K2TiWN4 (space group #82), neutral vacant potassium site (Va_K) (site 1 of 2), cell size N_atoms = 40 | HSE06 (remark: doubtful) | net spin moment of the cell 0.500 μB | largest spin moment on one atom 0.036 μB
Zr2Rh2Au (space group #127) | GGA-PBEsol | density of states within about 0.4 eV of the Fermi level 0.689 states/eV per atom
chalcopyrite AgAlS2 (space group I-42d) | optB86b-vdW | calculated widest gap near the Fermi level 1.951 eV | calculated gap between filled and empty levels 1.951 eV; vs experiment: band gap = 3.13 eV (chalcopyrite)
Cd4SSe3 (space group Amm2), neutral Se interstitial, 32-atom cell, from the pure elements | optPBE-vdW (remark: doubtful: it includes the strain energy of another functional's geometry) | formation energy 1.83 eV
orthorhombic potassium manganese fluoride (space group #62), cadmium-for-manganese substitution (Cd_Mn), 1 out of 8 | r²SCAN (remark: not the ground state) | net spin moment of the cell 35 μB | largest spin moment on one atom 4.430 μB
AuSn2 (space group #15), (001) surface plane, 8.6 Å thick | HSE06 | density of states within about 0.2 eV of the Fermi level 0.452 states/eV per atom
L10 CoNi (space group P4/mmm), (110) surface, 8.6 Å film | LDA | magnetic moment 1.18 μB per atom
pyrite-type magnesium peroxide | HSE06+BSE | binding energy of the lowest direct exciton 3.404 eV | energy of the lowest bright exciton 5.699 eV | refractive index at 589 nm with excitons 1.729
ZrCoPt2, film, in (100) orientation,, ~8 Å slab cut parallel to {110} of the tetragonal parent structure, with Ir occupying the outermost Co sites | GGA-PBEsol | mean distance to the nearest neighbour 2.660 Å | height between the outermost atoms 5.937 Å | distance from a replaced site to the nearest atom of the rest of the film 2.724 Å
ScInGe2O7 (space group #5), neutral indium interstitial (In_i), 33-atom supercell, referenced to the pure elements | HSE06 (remark: doubtful: it includes the strain energy of another functional's geometry) | formation energy 4.69 eV
mercury polonide (HgPo) (space group #152), (10-10) surface plane, 13.3 Å thick | TASK | electron affinity 3.86 eV
orthorhombic magnesium silicon nitride (space group #33), rhodium-for-magnesium substitution (Rh_Mg), 1 out of 8 | HSE06 | lattice constant a 5.236 Å | lattice constant b 6.570 Å | lattice constant c 4.922 Å | mean distance from the doped site to its 4 nearest neighbours 2.178 Å | change in volume per atom 0.137 %
MgPSe3, tellurium-for-selenium substitution (Te_Se) in a sheet, 1 out of 24 | HISS | electron affinity 3.41 eV
Ag4CuAl3 (space group #10) | HSE06 (remark: doubtful: it includes the strain energy of another functional's geometry) | formation energy -0.03 eV per atom
LaCo2BP (space group #107), yttrium-for-lanthanum substitution (Y_La), 1 out of 5 | r²SCAN | substitution energy 0.08 eV
ZrNbSe2Te2 (space group #10) | r2SCAN+D3(BJ) | lattice constant a 6.445 Å | lattice constant b 3.696 Å | lattice constant c 6.598 Å